DFT results

[Meep, on r2SCAN+rVV10] Ag7Te3S (R3m): wire grid's extinction ratio at 365 nm = 23.0 dB, wire grid's transmittance at 365 nm = 68 %
[Meep, on r2SCAN with the gap of HSE06] alpha-MnMoO4 (C2/m): wire grid's extinction ratio at 365 nm = 1.4 dB, wire grid's transmittance at 365 nm = 94 %
[Meep, on r2SCAN] ThCr2Si2-type SrRh2As2: wire grid's extinction ratio at 365 nm = 21.1 dB, wire grid's transmittance at 365 nm = 65 %
[Meep, on r2SCAN] NbTe2 (P63mc), gap: HSE06, wavelength: 365, period: 100, width: 30, height: 225: wire grid's extinction ratio at 365 nm = 64.2 dB, wire grid's transmittance at 365 nm = 46 %
[Meep, on r2SCAN] HoGa (Cmcm): wire grid's extinction ratio at 365 nm = 21.4 dB, wire grid's transmittance at 365 nm = 66 %